We ran BEEF-vdW on HfTiSe2Te2 (P-3m1) and found that its single-crystal elastic constant C33 is 21.48 GPa, its single-crystal elastic constant C44 is 8.50 GPa and its ν_H is 0.187. When La1 Sc1 Si1 (I4/mmm) is calculated with r2SCAN, the single-crystal elastic constant C33 is 126.9 GPa, the single-crystal elastic constant C44 is 14.35 GPa, the ν_H is 0.309, the polycrystalline longitudinal elastic wave velocity v_l is 4.680 km/s, the transverse acoustic velocity v_T in polycrystalline form is 2.462 km/s and the Debye characteristic temperature from elastic data is 278.4 K. When La1 Mg2 Sr1 (P4/mmm) is calculated with vdW-DF3-opt2, the single-crystal elastic constant C33 is 43.00 GPa, the single-crystal elastic constant C44 is 25.83 GPa and the ν_H is 0.237. When Cd1 H6 Pt1 (R-3) is calculated with HSE06, the single-crystal elastic constant C33 is 78.87 GPa, the single-crystal elastic constant C44 is 12.93 GPa, the ν_H is 0.268, the polycrystalline longitudinal elastic wave velocity v_l is 2.632 km/s, the transverse acoustic velocity v_T in polycrystalline form is 1.483 km/s and the Debye characteristic temperature from elastic data is 232.1 K. When Ba1 Cu1 Sr1 Zn1 (R3m) is calculated with PBEsol, the single-crystal elastic constant C33 is 23.08 GPa, the single-crystal elastic constant C44 is 5.93 GPa, the Drude ħω_p (rms average over x, y and z) is 3.673 eV, the basal-plane Drude plasma energy ħω_p is 3.908 eV, the ħω_p,c is 3.150 eV and the bulk resistivity × MFP, directional mean is 17.82 10⁻¹⁶ Ω m². When Cs1 F3 K2 (P-3m1) is calculated with N12, the single-crystal elastic constant C33 is 44.57 GPa, the single-crystal elastic constant C44 is 17.58 GPa, the ν_H is 0.273, the polycrystalline longitudinal elastic wave velocity v_l is 3.709 km/s, the transverse acoustic velocity v_T in polycrystalline form is 2.073 km/s and the Debye characteristic temperature from elastic data is 247.6 K. We ran HISS on Ag1 Cu1 Si1 Te4 Zn1 (I-4) and found that its single-crystal elastic constant C33 is 72.55 GPa, its single-crystal elastic constant C44 is 30.95 GPa, its maximum phonon frequency at Γ (simulation cell) is 355.9 cm⁻¹, its ν_H is 0.303, its polycrystalline longitudinal elastic wave velocity v_l is 3.779 km/s and its transverse acoustic velocity v_T in polycrystalline form is 2.008 km/s. When Ba1 Cu2 N1 Si2 (I4/mmm) is calculated with vdW-DF3-opt2, the single-crystal elastic constant C33 is 221.9 GPa, the single-crystal elastic constant C44 is 40.97 GPa, the ν_H is 0.295, the polycrystalline longitudinal elastic wave velocity v_l is 5.409 km/s, the transverse acoustic velocity v_T in polycrystalline form is 2.914 km/s and the Debye characteristic temperature from elastic data is 380.4 K. When SrAgF4 (I4/mcm) is calculated with PBEsol, the single-crystal elastic constant C33 is 110.2 GPa, the single-crystal elastic constant C44 is 23.56 GPa, the ν_H is 0.343, the polycrystalline longitudinal elastic wave velocity v_l is 4.412 km/s, the transverse acoustic velocity v_T in polycrystalline form is 2.155 km/s and the Debye characteristic temperature from elastic data is 290.4 K. When Sc4HfCu (P4/mmm) is calculated with PBEsol, the single-crystal elastic constant C33 is 108.3 GPa, the single-crystal elastic constant C44 is 46.34 GPa, the Drude ħω_p (rms average over x, y and z) is 2.890 eV, the basal-plane Drude plasma energy ħω_p is 3.197 eV, the ħω_p,c is 2.151 eV and the bulk resistivity × MFP, directional mean is 13.87 10⁻¹⁶ Ω m². When Ga1 La1 Zn3 (I4mm) is calculated with PBEsol, the single-crystal elastic constant C33 is 119.0 GPa, the single-crystal elastic constant C44 is 56.65 GPa, the Drude ħω_p (rms average over x, y and z) is 5.236 eV, the basal-plane Drude plasma energy ħω_p is 5.127 eV, the ħω_p,c is 5.447 eV and the bulk resistivity × MFP, directional mean is 13.39 10⁻¹⁶ Ω m². We ran r2SCAN on Rb3AsO4 (rubidium arsenate) (P63) and found that its single-crystal elastic constant C33 is 17.38 GPa, its single-crystal elastic constant C44 is 6.92 GPa, its ν_H is 0.349, its polycrystalline longitudinal elastic wave velocity v_l is 1.980 km/s, its transverse acoustic velocity v_T in polycrystalline form is 0.954 km/s and its Debye characteristic temperature from elastic data is 107.4 K. We ran HSE06 on Au1 Rh1 Sc2 (P4/mmm) and found that its single-crystal elastic constant C33 is 157.3 GPa, its single-crystal elastic constant C44 is 56.56 GPa, its ν_H is 0.330, its polycrystalline longitudinal elastic wave velocity v_l is 4.623 km/s, its transverse acoustic velocity v_T in polycrystalline form is 2.330 km/s and its Debye characteristic temperature from elastic data is 296.6 K. When Zn3MoN4 (I-42m) is calculated with HISS, the single-crystal elastic constant C33 is 229.8 GPa, the single-crystal elastic constant C44 is 98.10 GPa, the ν_H is 0.309, the polycrystalline longitudinal elastic wave velocity v_l is 6.668 km/s, the transverse acoustic velocity v_T in polycrystalline form is 3.505 km/s and the Debye characteristic temperature from elastic data is 510.3 K. When Ag2 Ca1 Sn3 (P6/mmm) is calculated with PBEsol, the single-crystal elastic constant C33 is 125.5 GPa, the single-crystal elastic constant C44 is 5.98 GPa, the ν_H is 0.433, the polycrystalline longitudinal elastic wave velocity v_l is 3.178 km/s, the transverse acoustic velocity v_T in polycrystalline form is 1.089 km/s and the Debye characteristic temperature from elastic data is 125.8 K. We ran PBEsol on NbMo5Pt2 (P-4m2) and found that its single-crystal elastic constant C33 is 489.2 GPa, its single-crystal elastic constant C44 is 65.51 GPa, its ν_H is 0.340, its polycrystalline longitudinal elastic wave velocity v_l is 5.619 km/s, its transverse acoustic velocity v_T in polycrystalline form is 2.769 km/s and its Debye characteristic temperature from elastic data is 371.3 K. When ZnAl2HfN4 (I-42m) is calculated with BEEF-vdW, the single-crystal elastic constant C33 is 253.5 GPa, the single-crystal elastic constant C44 is 97.66 GPa, the ν_H is 0.303, the polycrystalline longitudinal elastic wave velocity v_l is 6.648 km/s, the transverse acoustic velocity v_T in polycrystalline form is 3.533 km/s and the Debye characteristic temperature from elastic data is 510.9 K. When HfGeO4 (hafnium germanate) (I41/amd) is calculated with PBEsol, the single-crystal elastic constant C33 is 463.9 GPa, the single-crystal elastic constant C44 is 92.22 GPa, the maximum phonon frequency at Γ (simulation cell) is 896.9 cm⁻¹, the ν_H is 0.315, the polycrystalline longitudinal elastic wave velocity v_l is 6.686 km/s and the transverse acoustic velocity v_T in polycrystalline form is 3.475 km/s. When In4 Rh3 (R-3m) is calculated with PBEsol, the single-crystal elastic constant C33 is 222.1 GPa, the single-crystal elastic constant C44 is 47.77 GPa, the ν_H is 0.328, the polycrystalline longitudinal elastic wave velocity v_l is 4.601 km/s, the transverse acoustic velocity v_T in polycrystalline form is 2.326 km/s and the Debye characteristic temperature from elastic data is 296.2 K. We ran PBEsol on B1 Te1 Zr2 (P63/mmc) and found that its single-crystal elastic constant C33 is 244.4 GPa, its single-crystal elastic constant C44 is 118.1 GPa, its ν_H is 0.229, its polycrystalline longitudinal elastic wave velocity v_l is 5.809 km/s, its transverse acoustic velocity v_T in polycrystalline form is 3.444 km/s and its Debye characteristic temperature from elastic data is 427.8 K. We ran PBEsol on Mo1 Pd3 Se5 (R3) and found that its single-crystal elastic constant C33 is 123.8 GPa, its single-crystal elastic constant C44 is 8.06 GPa, its ν_H is 0.414, its polycrystalline longitudinal elastic wave velocity v_l is 3.801 km/s, its transverse acoustic velocity v_T in polycrystalline form is 1.457 km/s and its Debye characteristic temperature from elastic data is 186.8 K. We ran PBEsol on Ag1 Au1 Ba2 P2 (P-6m2) and found that its single-crystal elastic constant C33 is 82.88 GPa, its single-crystal elastic constant C44 is 33.33 GPa, its ν_H is 0.259, its polycrystalline longitudinal elastic wave velocity v_l is 3.954 km/s, its transverse acoustic velocity v_T in polycrystalline form is 2.257 km/s and its Debye characteristic temperature from elastic data is 255.7 K. When Li1 Na1 S1 (P4/nmm) is calculated with PBEsol, the single-crystal elastic constant C33 is 65.84 GPa, the single-crystal elastic constant C44 is 25.04 GPa, the ν_H is 0.226, the polycrystalline longitudinal elastic wave velocity v_l is 5.965 km/s, the transverse acoustic velocity v_T in polycrystalline form is 3.548 km/s and the Debye characteristic temperature from elastic data is 452.8 K. We ran PBEsol on Ag1 Ga2 Li1 S4 (I-42m) and found that its single-crystal elastic constant C33 is 82.11 GPa, its single-crystal elastic constant C44 is 26.05 GPa, its ν_H is 0.329, its polycrystalline longitudinal elastic wave velocity v_l is 4.781 km/s, its transverse acoustic velocity v_T in polycrystalline form is 2.412 km/s and its Debye characteristic temperature from elastic data is 295.8 K. When Zr2V3Ir (R-3m) is calculated with PBEsol, the single-crystal elastic constant C33 is 302.4 GPa, the single-crystal elastic constant C44 is 77.85 GPa, the ν_H is 0.338, the polycrystalline longitudinal elastic wave velocity v_l is 5.594 km/s, the transverse acoustic velocity v_T in polycrystalline form is 2.768 km/s and the Debye characteristic temperature from elastic data is 366.4 K. We ran PBEsol on CaMg2Pt3 (P4/mmm) and found that its single-crystal elastic constant C33 is 173.4 GPa, its single-crystal elastic constant C44 is 64.39 GPa, its ν_H is 0.309, its polycrystalline longitudinal elastic wave velocity v_l is 4.074 km/s, its transverse acoustic velocity v_T in polycrystalline form is 2.143 km/s and its Debye characteristic temperature from elastic data is 279.2 K. When Co2 Ge1 La1 Si1 (I4mm) is calculated with PBEsol, the single-crystal elastic constant C33 is 153.8 GPa, the single-crystal elastic constant C44 is 99.98 GPa, the ν_H is 0.258, the polycrystalline longitudinal elastic wave velocity v_l is 5.532 km/s, the transverse acoustic velocity v_T in polycrystalline form is 3.161 km/s and the Debye characteristic temperature from elastic data is 414.6 K. When La2RuCuC (P4/mmm) is calculated with PBEsol, the single-crystal elastic constant C33 is 354.3 GPa, the single-crystal elastic constant C44 is 14.32 GPa, the Drude ħω_p (rms average over x, y and z) is 4.343 eV, the basal-plane Drude plasma energy ħω_p is 3.772 eV, the ħω_p,c is 5.303 eV and the bulk resistivity × MFP, directional mean is 14.75 10⁻¹⁶ Ω m². We ran PBEsol on Co3 Mo1 Ru3 Ti1 (P4mm) and found that its single-crystal elastic constant C33 is 387.9 GPa, its single-crystal elastic constant C44 is 178.9 GPa, its ν_H is 0.295, its polycrystalline longitudinal elastic wave velocity v_l is 6.622 km/s, its transverse acoustic velocity v_T in polycrystalline form is 3.570 km/s and its Debye characteristic temperature from elastic data is 511.5 K. We ran HSE06 on Bi1 Br6 K1 Sr1 (P312) and found that its single-crystal elastic constant C33 is 9.71 GPa, its single-crystal elastic constant C44 is 4.16 GPa, its ν_H is 0.322, its polycrystalline longitudinal elastic wave velocity v_l is 2.082 km/s, its transverse acoustic velocity v_T in polycrystalline form is 1.066 km/s and its Debye characteristic temperature from elastic data is 103.3 K. When Ba1 Hg3 La2 (P4/mmm) is calculated with PBEsol, the single-crystal elastic constant C33 is 64.40 GPa, the single-crystal elastic constant C44 is 23.19 GPa, the ν_H is 0.323, the polycrystalline longitudinal elastic wave velocity v_l is 2.720 km/s, the transverse acoustic velocity v_T in polycrystalline form is 1.390 km/s and the Debye characteristic temperature from elastic data is 148.9 K. We ran HSE06+D3(BJ) on Se1 Te5 Zr3 (R3) and found that its single-crystal elastic constant C33 is 65.57 GPa, its single-crystal elastic constant C44 is 27.55 GPa and its ν_H is 0.174.